compound & case & theory & remark & result \\
\hline
gas-phase reaction MoF5(OtBu) → MoF5 + OtBu & - & ωB97M-V//PBE0-D3(BJ) & not checked against measurements; unsure, as CCSD(T) disagrees & BDE at 298 K 259.7 kJ/mol; reaction Gibbs energy, ΔrG, at T = 298 K and p = 1 bar 205 kJ/mol; reaction Gibbs energy, ΔrG, at T = 500 K and p = 1 bar 166 kJ/mol; reaction Gibbs energy, ΔrG, at T = 700 K and p = 1 bar 128 kJ/mol \\
gas-phase reaction SnBr4 → SnBr3 + Br & - & ωB97M-V//PBE0-D3(BJ) & - & BDE at 298 K 279.6 kJ/mol; reaction Gibbs energy, ΔrG, at T = 298 K and p = 1 bar 234 kJ/mol; reaction Gibbs energy, ΔrG, at T = 500 K and p = 1 bar 202 kJ/mol; reaction Gibbs energy, ΔrG, at T = 700 K and p = 1 bar 170 kJ/mol \\
gas-phase reaction ZnMe(SMe) → ZnMe + SMe & - & ωB97M-V//PBE0-D3(BJ) & not checked against measurements & BDE at 298 K 327.6 kJ/mol; reaction Gibbs energy, ΔrG, at T = 298 K and p = 1 bar 286 kJ/mol; reaction Gibbs energy, ΔrG, at T = 500 K and p = 1 bar 255 kJ/mol; reaction Gibbs energy, ΔrG, at T = 700 K and p = 1 bar 225 kJ/mol \\
gas-phase reaction SeHEt → SeH + Et & - & r2SCAN-D4//PBE0-D3(BJ) & - & BDE at 298 K 241.7 kJ/mol \\
gas-phase reaction Ga(iBu)Cl2 → GaCl2 + iBu & - & r2SCAN-D4//PBE0-D3(BJ) & not checked against measurements & BDE at 298 K 278.8 kJ/mol \\
gas-phase reaction Ga(NMe2)(OH)2 → Ga(NMe2)(OH) + OH & - & ωB97M-V//PBE0-D3(BJ) & not checked against measurements & BDE at 298 K 426.8 kJ/mol; reaction Gibbs energy, ΔrG, at T = 298 K and p = 1 bar 380 kJ/mol; reaction Gibbs energy, ΔrG, at T = 500 K and p = 1 bar 348 kJ/mol; reaction Gibbs energy, ΔrG, at T = 700 K and p = 1 bar 317 kJ/mol \\
gas-phase reaction Cr(guan)3 → Cr(guan)2 + guan & guan: N,N'-diisopropyl-2-dimethylamidoguanidinato & r2SCAN-D4//PBE0-D3(BJ) & not checked against measurements & BDE at 298 K 258.1 kJ/mol \\
gas-phase reaction GaH3(NCMe) → GaH3 + MeCN & NCMe: acetonitrile & CCSD(T)//PBE0-D3(BJ) & - & BDE at 298 K 56.9 kJ/mol \\
gas-phase reaction SbFCl2 → SbCl2 + F & - & CCSD(T)//PBE0-D3(BJ) & - & BDE at 298 K 446.0 kJ/mol \\
the gas-phase reaction Ir(EtCp)(CO)2 → Ir(CO)2 + EtCp & - & PBE0-D3(BJ) & not checked against measurements; spin-orbit coupling is treated only roughly & BDE at 298 K 389.6 kJ/mol; molar reaction entropy Δ_rS_m at 298 K and 1 bar 187 J/(mol K) \\
gas-phase reaction GaCl3(NH3) → GaCl3 + NH3 & - & CCSD(T)//PBE0-D3(BJ) & - & BDE at 298 K 127.3 kJ/mol \\
gas-phase reaction InBr3 → InBr2 + Br & - & CCSD(T)//PBE0-D3(BJ) & not checked against measurements & BDE at 298 K 306.2 kJ/mol \\
gas-phase reaction InCl2(NEtMe) → InCl(NEtMe) + Cl & - & CCSD(T)//PBE0-D3(BJ) & not checked against measurements & BDE at 298 K 356.7 kJ/mol \\
the gas-phase reaction Fe(PF3)4 → Fe(PF3)3 + PF3 & - & PBE0-D3(BJ) & this method missed its lab check & BDE at 298 K 146.6 kJ/mol; molar reaction entropy Δ_rS_m at 298 K and 1 bar 177 J/(mol K) \\
gas-phase reaction SiH2Et2 → SiHEt2 + H & - & r2SCAN-D4//PBE0-D3(BJ) & - & BDE at 298 K 371.7 kJ/mol \\
gas-phase reaction Ba(OiPr)2 → Ba(OiPr) + OiPr & - & r2SCAN-D4//PBE0-D3(BJ) & not checked against measurements & BDE at 298 K 376.6 kJ/mol \\